Simulation summary

* Zr2SiGe [Pmmm]: PBEsol E_f -0.66 eV/atom
* Dy-Mn-Al compound Dy8MnAl3 [P63mc]: PBE E_f -0.19 eV/atom